Mn6CAs2 (space group P-31m) (at 10 GPa) was studied in r2SCAN (remark: doubtful), where its c11 equals 165.2 GPa, its c12 equals 94.68 GPa, its c13 equals 107.0 GPa, its c33 equals 156.6 GPa and its c44 equals 28.15 GPa.
Within SCAN, BaBi2Se6 (space group P-31m, #162) (remark: doubtful: it includes the strain energy of another functional's geometry) is found to have a formation energy from the elements of -0.46 eV/atom.
Co3NiAl4 (space group Im-3m, #229) was studied in r2SCAN, where its near-Fermi-level density of states (DOS, window half-width ≈ 0.2 eV) equals 0.337 states/eV per atom, its spin polarisation of the electronic states near the Fermi level equals 45.73 % and its maximum local spin moment equals 0.631 μ_B.
MnRhCoGe (space group F-43m, #216) was studied in PBEsol (remark: without LO-TO splitting), where its highest phonon wavenumber at q = 0 (without LO–TO splitting) equals 256 cm-1.
Within vdW-DF3-opt2, BaSr4Y4 (space group I4/mmm, #139) is found to have a formation energy from the elements of 0.23 eV/atom.
Rh7Cd (space group Fm-3m) was studied in N12, where its formation energy from the elements equals 0.04 eV/atom.
Within HSE06, Y2CuZn4Ga3 (space group P-4m2, #115) is found to have a V/N of 18.0 Å³ per atom.
Within N12, Cd2OSe (space group I-42d, #122) is found to have a formation energy from the elements of -0.70 eV/atom.